- PbSnSTe [Amm2, orthorhombic]: rev-vdW-DF2 hole effective mass (harmonic mean over directions) 0.193 m0